Calculated properties

- an N vacancy near the interface of Si3N4 on Si(001), 0.5 Å into the Si from interface 2, at a site bonded to 3 Si: HSE06 hybrid DFT (remark: one site in one model; the carrier is trapped on other atoms nearby; its rebonding leaves an atom further out short of a bond; this method missed its lab check) transition level above valence band of Si (+1/0) 0.01 eV, transition level below conduction band of Si (+1/0) 1.12 eV, transition level above valence band of amorphous Si3N4 (+1/0) 1.44 eV, transition level below conduction band of amorphous Si3N4 (+1/0) 3.00 eV
- As_Si–H near the interface of HfO₂/SiO₂ on Si₀.₇₅Ge₀.₂₅(001) biaxially strained to Si, d = 3.1 Å into Si₀.₇₅Ge₀.₂₅, measured from interface 1 (SiO₂ on the upper (001) face of Si₀.₇₅Ge₀.₂₅): HSE06 hybrid DFT (remark: one site in one model; the passivant doesn't stay bonded at the defect; not checked against measurements) binding energy (positive if bound) relative to a free H atom (Fermi level at the VBM of Si0.75Ge0.25) 1.02 eV, binding energy (positive if bound) relative to a free H atom (Fermi level at mid-gap of Si0.75Ge0.25) 1.47 eV, binding energy (positive if bound) relative to a free H atom (Fermi level at the CBM of Si0.75Ge0.25) 1.93 eV
- Ir in Fm-3m, brittle cleavage on a (111) plane containing an interstitial carbon layer, 3.91 C atoms/nm² (1 per 4 primitive surface cells), charge-neutral supercell, cleaved between atomic layers 2.22 Å apart: r2SCAN+rVV10 on r2SCAN geometries (remark: not checked against measurements) change in the relaxed work of separation per C atom (its segregation energy from the crystal to the new surface, negative if it embrittles) -2.22 eV, relative change in the relaxed work of separation (from the pure crystal's) -23.6 %, relaxed work of separation (both faces together) 4.51 J/m²
- amorphous In-Ga-Zn oxide (In:Ga:Zn = 4:1:1), In atom (bonded to 4 O and 1 H; to 6 O without the defect; 2.22 Å from the defect) at an O vacancy holding two H (charge 0; as two H on metals; the missing O was bonded to 4 In; nearest metals In at 2.1 Å, In at 2.2 Å, In at 2.3 Å, In at 2.4 Å and Ga at 3.2 Å): r2SCAN meta-GGA (remark: not checked against measurements; a learned potential made the glass; with the core hole its sign may differ) initial-state In 1s binding-energy shift (relative to its element's mean in the defect-free film) 0.01 eV, initial-state In 1s binding-energy shift (relative to the same atom without the defect) 0.24 eV
- hexagonal AlN (P63mc) in which Ge substitutes for 1.39% of the Al (dopant concentration 6.7×10²⁰ cm⁻³), periodic neutral impurities, r2SCAN lattice of the undoped host, spin-orbit coupling neglected: TASK on r2SCAN geometries (remark: not checked against measurements) magnetic moment per dopant 1 μB, magnetic moment on Ge 0.32 μB, magnetic moment on Ge's neighbors 0.44 μB
- amorphous InGaZnO₄ with 6.9 OH/nm², band of the Ga-O stretch of O bonded to Ga and Si (one mode per cell) at the reacting site after the step O-Si(SiCl3)Cl2* + H2O → O-Si(SiCl3)Cl(OH)* + HCl (earlier: Si2Cl6 binds at O-H and loses Cl as HCl; SiCl3 = trichlorosilyl), lateral cell size 1.2 nm²: rev-vdW-DF2 (remark: not checked against measurements; one small patch, and a learned potential made the glass; the product may have lower forms) infrared intensity (per cell, field normal to the surface) 4.8 km/mol
- amorphous In-Ga-O with In:Ga = 1:2, O atom (neighbours Ga at 1.92 Å (which has 5 O), In at 2.13 Å (6 O), In at 2.20 Å (5 O); 3.28 Å from the defect) at an O vacancy holding one H (charge -1; as H on metal; the missing O was bonded to 2 In and 2 Ga; nearest metals In at 1.8 Å, Ga at 2.0 Å, In at 2.1 Å, Ga at 2.5 Å and Ga at 3.7 Å): LAK on r2SCAN geometries (remark: such values missed their lab check; a learned potential made the glass; metals trap two of the electrons, and in HSE06 such forms are almost never as stable as charge +1) quadrupole coupling C_Q of ¹⁷O 4.83 MHz, field-gradient asymmetry η 0.43
- CH₃CH* dissociation to CH₃C* + H* at the (100) surface of rhodium: optB88-vdW//rev-vdW-DF2 (remark: the same calculation in rev-vdW-DF2 missed its lab check) activation barrier from the adsorbed reactant 0.08 eV
- unmodified nickel (111), ordered monolayer of the carboxylic acid C11H5F17O2 (R-COOH → RCOO* + ½ H2, R = 1H,1H,2H,2H-perfluorodecyl): optB88-vdW on rev-vdW-DF2 geometries (remark: this kind of calculation missed its lab check) packing density with the lowest energy per molecule (out of 2.4, 2.75 and 3.21) 3.21 molecules/nm²
- WC in P-6m2, nitrogen diffusing interstitially, N sits on an C site and kicks that C out at equilibrium, in the fastest direction, diffusion close to isotropic: r2SCAN + harmonic transition-state theory (remark: not checked against measurements; a lower path may have been missed; most of the impurity would be trapped at vacancies, so a measured diffusivity would be lower) log10 of the diffusivity in m²/s (100 °C) -39.3, log10 of the diffusivity in m²/s (400 °C) -24.2, log10 of the diffusivity in m²/s (800 °C) -17.2, activation energy of diffusion (Arrhenius slope at 400 °C) 2.51 eV, log10 of the diffusion prefactor D0 in m²/s (400 °C) -5.4
- H-covered GaN(000-1) surface, reaction GeH4(g) + H* → GeH3* + H2(g) (exchange with a surface group; the molecule's Ge atom gives one of its own H atoms to the leaving group, and takes the surface's) at a surface N atom, H adatoms at 0.75 per surface atom, 1.05 nm² cell: transition-state theory on rev-vdW-DF2//r2SCAN+rVV10 (remark: not checked against measurements; a lower path may exist) log10 of the rate of crossing the barrier in s⁻¹ (from the gas at 1 Torr, per free site, 700 °C) -4.5, log10 of the rate of crossing the barrier in s⁻¹ (from the gas at 1 Torr, per free site, 900 °C) -2.3, log10 of the rate of crossing the barrier in s⁻¹ (from the gas at 1 Torr, per free site, 1100 °C) -0.8, log10 of the rate constant of crossing the barrier in s⁻¹ (from an intermediate, 700 °C) 0.1, log10 of the rate constant of crossing the barrier in s⁻¹ (from an intermediate, 900 °C) 2.5, log10 of the rate constant of crossing the barrier in s⁻¹ (from an intermediate, 1100 °C) 4.3
- outward diffusion of P at the Pt(111) surface, 2.1 P atoms/nm², from its most stable site up to 2.15 Å deep to that on the surface: RPBE + harmonic transition-state theory on rescaled rev-vdW-DF2 geometries and vibrations (remark: not checked against measurements; the highest saddle may be that of a move along the surface) log10 of the rate constant in s⁻¹ (200 °C) 8.4, log10 of the rate constant in s⁻¹ (300 °C) 9.2, log10 of the rate constant in s⁻¹ (400 °C) 9.8
- anatase TiO₂ (I41/amd) with Sn/(Sn+Ti) = 3.12% (9.1×10²⁰ cm⁻³), periodic neutral impurities, r2SCAN lattice of the undoped host, spin-orbit coupling neglected: LAK on r2SCAN geometries (remark: the same calculation in HSE06 missed its lab check) calculated change in the band gap on doping (between the host-like band edges) 0.051 eV
- Ti_Se point defect in suspended monolayer InSe: rev-vdW-DF2 (remark: the same atoms are lower as another defect; such values missed their lab check) transition level above valence band (0/-1) 1.59 eV, transition level below conduction band (0/-1) -0.12 eV, transition level relative to the vacuum level (0/-1) -4.57 eV
- OH-terminated α-cristobalite SiO₂(101) with 4.9 single Si-OH groups per nm², band of the Si-O stretch of OH bonded to Si (one mode per cell) at the reacting site after the step B-O-H* + Hf(NMe2)4 → B-O-Hf(NMe2)3* + HNMe2 (earlier: BCl3 binds at O-H and loses Cl as HCl, then H2O replaces the grafted group's Cl with OH, releasing HCl (twice)), lateral cell size 1.6 nm²: r2SCAN+rVV10 (remark: such values missed their lab check in r2SCAN+rVV10; the product may have lower forms) harmonic wavenumber 977 cm-1, harmonic wavenumber with D in place of H 977 cm-1
- β-Si₃N₄(0001) with a mixed termination of 6.0 NH₂ nm⁻² and 6.0 NH nm⁻², etch step (*N)2(*NH)Si(CF3) + HF(g) → (*N)2SiF(CF3) + *NH2 (HF breaking the Si-N back bond (to *NH)), periodic slab with a lateral area of 1.50 nm²: HSE06-D3(BJ)//r2SCAN+rVV10 with a ωB97M-V cluster correction (remark: not checked against measurements) adsorption energy before reaction (negative if bound) -0.76 eV
- Si₂N₂O in Cmc2₁, boron–oxygen defect pair (BSi–ON), charge -1, spin 1/2, about C1 symmetry, nucleus: O with 2 Si at 1.60 to 1.64 Å, 2.92 Å from the atom with the most spin: DD-PBE0 on HSE06 geometries (remark: this charge is never the stable one) isotropic ¹⁷O hyperfine coupling a -51.8 MHz, axial ¹⁷O hyperfine coupling b (A∥ = a + 2b) -8.30 MHz, quadrupole coupling eQVzz/h of ¹⁷O -5.19 MHz, net spin on the atom (in its Voronoi cell) 0.073 electrons
- cubic Sc₂O₃, nitrogen–zirconium defect pair (NO–ZrSc), most stable geometry for each charge state: DD-r2SCAN (remark: its two charges lie on unlike sites or axes; not checked against measurements) transition level above valence band (0/-2) 6.12 eV, pressure coefficient of the transition level's height above the valence band (0/-2) 19 meV/GPa, pressure coefficient of the transition level's depth below the conduction band (0/-2) -11 meV/GPa
- amorphous In-Ga-Zn oxide (In:Ga:Zn = 4:2:3), In atom (bonded to 5 O; to 6 O without the defect; 2.41 Å from the defect) at an O vacancy (charge 0; the missing O was bonded to 2 In and 2 Zn; nearest metals Zn at 1.8 Å, In at 1.9 Å, Zn at 2.1 Å, In at 2.4 Å and Ga at 3.4 Å): r2SCAN meta-GGA (remark: not checked against measurements; a learned potential made the glass; with the core hole its sign may differ) initial-state In 1s binding-energy shift (relative to its element's mean in the defect-free film) 0.23 eV, initial-state In 1s binding-energy shift (relative to the same atom without the defect) 0.36 eV
- gaseous ZrCl2(OH), name: dichloro(hydroxo)zirconium: binary-encounter-Bethe (BEB) theory on G0W0 levels//ωB97X-D3(BJ) (remark: not checked against measurements) peak total electron-impact ionization cross section 13.7 Å², electron energy at the peak of the ionization cross section 71 eV
- (110) CuCl surface, reaction Cu* + Cl* → Cu vacancy + CuCl(g) at a top Cu atom (originally bonded to 3 Cl), lateral cell area of 1.60 nm²: HSE06-D3(BJ)//r2SCAN+rVV10 (remark: not checked against measurements; the whole slab distorted, so it may not be the real surface) desorption energy of the etch product 2.96 eV
- amorphous In-Ga-Zn oxide (In:Ga:Zn = 5:1:3), In atom (bonded to 5 O at 2.09 to 2.23 Å), defect-free, quenched sample 6: HSE06 on r2SCAN geometries (remark: such values missed their lab check, which had only other elements; a learned potential made the glass) quadrupole coupling C_Q of ¹¹⁵In 246 MHz
- wurtzite AlN, silicon-on-nitrogen substitution (SiN), 1 × 10^20 defects per cm^3, each with charge +1 and 2 unpaired electrons, no phonon scattering by free carriers: PBEsol (partly with r2SCAN force constants) + T-matrix and Boltzmann transport (remark: the same calculation in r2SCAN missed its lab check on dopants that give free carriers; the defect's scattering is probably a little low; leaves out scattering by the defect's spin or reorientation; from a small supercell, whose images affect the defect strongly; sensitive to a small gap between the defect's levels) mean phonon-defect scattering rate from the force-constant change alone (2 THz) 69 ns⁻¹, mean phonon-defect scattering rate from the force-constant change alone (3 THz) 300 ns⁻¹, mean phonon-defect scattering rate from the force-constant change alone (4 THz) 320 ns⁻¹, mean phonon-defect scattering rate from the force-constant change alone (6 THz) 200 ns⁻¹, mean phonon-defect scattering rate from the force-constant change alone (8 THz) 190 ns⁻¹, mean phonon-defect scattering rate from the force-constant change alone (12 THz) 170 ns⁻¹
- h-BN in P63/mmc, Mg on B's site next to a vacancy of B, at the measured lattice, charge -2: r2SCAN meta-GGA (remark: such values missed their lab check, which had only other elements) initial-state B 1s binding-energy shift from the perfect crystal (one atom 3.6 Å from the defect's centre, the higher in value of 2 sorts there) -2.07 eV